r2SCAN run on tetragonal strontium titanate (I4/mcm, no. 140), Sc_{Ti}–Mg_{Ti} complex (remark: sensitive to the host's soft mode; the perfect host can distort, which the reference lacks; Mg_Ti–Sc_Ti(-1) has rearranged away from the named sites; the host may rearrange around Mg_Ti–Sc_Ti(-1)) finished: trap level E_t − E_v (1-/3-) = -0.02 eV
HSE06 run on wurtzite gallium nitride (P63mc, no. 186), Li_{i}–Fe_{Ga} complex finished: trap level E_t − E_v (1+/0) = 2.00 eV, trap depth E_c − E_t (1+/0) = 1.19 eV
r²SCAN+rVV10 run on ZnSnSb2 (I-42d), (101) surface, ending in half a plane of Zn over Sb finished: avg. surface energy γ_s = 0.71 J m-2, average of the principal surface stresses (mean of both faces, tension positive) = 1.0 N/m
r²SCAN with HSE06 band edges run on platinum diarsenide (Pa-3, no. 205), point defect Te_{As} (remark: further charges may be stable) finished: trap level E_t − E_v (1+/0) = 0.61 eV, trap depth E_c − E_t (1+/0) = 0.00 eV